First-principles data

We ran r2SCAN+rVV10 shifted to the HSE06 gap on C33H33Fe3MoO3P3 in R3 and found that its refractive index extrapolated to infinite wavelength is 1.90, its electronic dielectric constant is 3.60, its 589 nm refractive index is 1.94, its optical birefringence (λ → ∞) is 0.095, its birefringence at 589 nm is 0.114 and its Abbe number V_d is 26.

When In₂S₃ (diindium trisulfide) in Cmc2₁ is calculated with r2SCAN+rVV10 shifted to the HSE06 gap, the refractive index extrapolated to infinite wavelength is 2.51, the electronic dielectric constant is 6.29, the 589 nm refractive index is 2.70, the optical birefringence (λ → ∞) is 0.128, the birefringence at 589 nm is 0.104 and the absorption threshold for vertical transitions at α = 1 μm⁻¹ is 2.43 eV. In the lab, In2S3 (I41/amd) shows an electronic permittivity of 6.5. In the lab, In2S3 (γ, P-3m1) shows a refractive index of 3.06 (300 K, As-doped).

When AuCl₄P in P2₁/c is calculated with r2SCAN+rVV10 shifted to the HSE06 gap, the refractive index extrapolated to infinite wavelength is 2.02, the electronic dielectric constant is 4.09, the 589 nm refractive index is 2.12, the optical birefringence (λ → ∞) is 0.137, the birefringence at 589 nm is 0.240 and the Abbe number V_d is 11.

We ran r2SCAN+rVV10 shifted to the HSE06 gap on Se₂SmTl in R3̄m and found that its refractive index extrapolated to infinite wavelength is 2.76, its electronic dielectric constant is 7.60, its 589 nm refractive index is 3.04, its optical birefringence (λ → ∞) is 0.061, its birefringence at 589 nm is 0.082 and its absorption threshold for vertical transitions at α = 1 μm⁻¹ is 2.61 eV.

We ran r2SCAN+rVV10 shifted to the HSE06 gap on CrRb₄S₄ in P4₂/nmc and found that its refractive index extrapolated to infinite wavelength is 1.95, its electronic dielectric constant is 3.81, its 589 nm refractive index is 2.11, its optical birefringence (λ → ∞) is 0.030, its birefringence at 589 nm is 0.076 and its absorption threshold for vertical transitions at α = 1 μm⁻¹ is 2.45 eV.

We ran r2SCAN+U shifted to the HSE06 gap on KMnO₉P₃ in R3 and found that its refractive index extrapolated to infinite wavelength is 1.51, its electronic dielectric constant is 2.29, its 589 nm refractive index is 1.53, its optical birefringence (λ → ∞) is 0.018, its birefringence at 589 nm is 0.019 and its Abbe number V_d is 72.

We ran r2SCAN shifted to the HSE06 gap on CrPaS₆Sr₂ in P2₁/c and found that its refractive index extrapolated to infinite wavelength is 2.64, its electronic dielectric constant is 6.94, its 589 nm refractive index is 2.95, its optical birefringence (λ → ∞) is 0.034, its birefringence at 589 nm is 0.051 and its absorption threshold for vertical transitions at α = 1 μm⁻¹ is 2.60 eV.

When C₆H₈ClN₃O₂ in P2₁/c is calculated with r2SCAN+rVV10 shifted to the HSE06 gap, the refractive index extrapolated to infinite wavelength is 1.79, the electronic dielectric constant is 3.21, the 589 nm refractive index is 1.86, the optical birefringence (λ → ∞) is 0.394, the birefringence at 589 nm is 0.509 and the Abbe number V_d is 12.

When SnCl4 in P21/c is calculated with r2SCAN+rVV10 shifted to the HSE06 gap, the refractive index extrapolated to infinite wavelength is 1.75, the electronic dielectric constant is 3.07, the 589 nm refractive index is 1.79, the optical birefringence (λ → ∞) is 0.006, the birefringence at 589 nm is 0.007 and the Abbe number V_d is 32.

When F₈OV₂ in P2/c is calculated with r2SCAN+rVV10 shifted to the HSE06 gap, the refractive index extrapolated to infinite wavelength is 1.81, the electronic dielectric constant is 3.27, the 589 nm refractive index is 1.86, the optical birefringence (λ → ∞) is 0.117, the birefringence at 589 nm is 0.137 and the Abbe number V_d is 22.

When Cs2Na2ZnAs2 in R-3m is calculated with r2SCAN+rVV10 shifted to the HSE06 gap, the refractive index extrapolated to infinite wavelength is 2.41, the electronic dielectric constant is 5.79, the 589 nm refractive index is 3.02, the optical birefringence (λ → ∞) is 0.448, the birefringence at 589 nm is 0.680 and the absorption threshold for vertical transitions at α = 1 μm⁻¹ is 2.02 eV.

We ran r2SCAN+rVV10 shifted to the HSE06 gap on LiRb₂Se₄V in Fddd and found that its refractive index extrapolated to infinite wavelength is 2.27, its electronic dielectric constant is 5.14, its 589 nm refractive index is 2.66, its optical birefringence (λ → ∞) is 0.091, its birefringence at 589 nm is 0.425 and its absorption threshold for vertical transitions at α = 1 μm⁻¹ is 2.20 eV.

When GeNa₂Rh₂S₆ in C2/m is calculated with r2SCAN shifted to the HSE06 gap, the refractive index extrapolated to infinite wavelength is 2.82, the electronic dielectric constant is 7.95, the 589 nm refractive index is 3.16, the optical birefringence (λ → ∞) is 0.517, the birefringence at 589 nm is 0.730 and the Abbe number V_d is 5.5.

When AlBiHf₂Pd₂ in I4̄2d is calculated with r2SCAN shifted to the HSE06 gap, the refractive index extrapolated to infinite wavelength is 4.41, the electronic dielectric constant is 19.5, the 589 nm refractive index is 5.16, the optical birefringence (λ → ∞) is 0.045, the birefringence at 589 nm is 0.507 and the absorption threshold for vertical transitions at α = 1 μm⁻¹ is 1.02 eV.

We ran r2SCAN shifted to the HSE06 gap on B₆Ba₃F₂O₁₁ in P2₁ and found that its refractive index extrapolated to infinite wavelength is 1.64, its electronic dielectric constant is 2.70, its 589 nm refractive index is 1.66, its optical birefringence (λ → ∞) is 0.039, its birefringence at 589 nm is 0.040 and its Abbe number V_d is 81.

We ran r2SCAN+rVV10 shifted to the HSE06 gap on C₇H₇NO₅U in P1̄ and found that its refractive index extrapolated to infinite wavelength is 1.78, its electronic dielectric constant is 3.17, its 589 nm refractive index is 1.82, its optical birefringence (λ → ∞) is 0.217, its birefringence at 589 nm is 0.235 and its Abbe number V_d is 29.